With DFT (r2SCAN), we obtain for a carbon atom occupying a nitrogen lattice site (C_N) (next to 3 Al and 1 Ga) in GaAl3N2P2 in No. 8 (1 in 8) a substitution energy of 1.94 eV.